Simulation summary

| formula | space group | system | theory | result | experiment |
|---|---|---|---|---|---|
| body-centered tetragonal ZnO | - | +1% biaxial strain parallel to (001) | vdW-DF-cx | orientationally averaged effective hole mass (harmonic average) 0.444 m_0; E(ε) − E(0) 0.988 meV per atom; half-trace of the in-plane stress tensor (compression negative) 1.260 GPa | unstrained ZnO (P63mc): hole mass 0.59 m_e (overall value) |
| HfWN2 | P-6m2 | - | GGA-PBEsol | DOS near EF (about ±0.2 eV) 0.162 states/eV per atom; Fermi-surface average of vF 2.629 10⁵ m/s | - |